DFT results

Ag5NiSn2 (space group Pm), (100)-plane biaxial strain: +0.5% by DFT (PBEsol) → longest Sn–neighbour distance in the first coordination sphere 3.103 Å, εzz (z normal to the (100) plane) -0.649 %
La2MnSnO6 (space group C2/m), +2% uniaxial strain along [100] by DFT (PBEsol) → longest Sn–neighbour distance in the first coordination sphere 2.088 Å, average transverse strain -0.566 %
SnGeO4 (space group Pmn21), +1.5% uniaxial strain along [100] by DFT (PBE) → longest Sn–neighbour distance in the first coordination sphere 2.095 Å, average transverse strain -0.516 %
Ag5CuSn2 (space group Immm), +2.4% biaxial strain in the (010) plane by DFT (PBE) → longest Sn–neighbour distance in the first coordination sphere 3.699 Å, εzz (z normal to the (010) plane) -2.684 %